Simulation summary

derived from HSE06, and from the study of doping limits (r2SCAN, against HSE06's band edges) gives PtSO4 (C2/c) an energy span from the hole-doping limit to the electron-doping limit of 2.59 eV.
derived from HSE06, and from the study of doping limits (r2SCAN+rVV10, against HSE06's band edges) predicts that CaNd2Te4 (I-42d) has an energy span from the hole-doping limit to the electron-doping limit of 0.84 eV.
derived from HSE06, and from the study of doping limits (r2SCAN, against HSE06's band edges) gives CaZn2P2 (P-3m1) an energy span from the hole-doping limit to the electron-doping limit of 2.18 eV.
derived from HSE06, and from the study of doping limits (r2SCAN, against HSE06's band edges) gives RhAs2 (P21/c) an energy span from the hole-doping limit to the electron-doping limit of 2.56 eV.